First-principles data

| formula | system | method | remark | Bader electron transfer from the defect to the bottom electrode atoms | number of electrons accepted from the defect by the atoms of the top electrode itself, from Bader charge analysis | Bader atomic charge of the relocated O [e] | depth of the moved O beyond the electrode's first metal plane [Å] |
|---|---|---|---|---|---|---|---|
| short-circuited Ir(110)/ZrO2(001)/Ir(110) capacitor with a polar Pca2_1 film | 8 cation planes thick, fcc Ir strained to fit the film, abrupt single-domain model, polarization counted from cubic fluorite, polarized from bottom to top, with one O moved from the film's outermost layer into the electrode at the bottom interface, one per 80 Å², neutral cell | r2SCAN+rVV10 | not checked against measurements | 0.07 | -0.05 | -0.86 | 2.40 |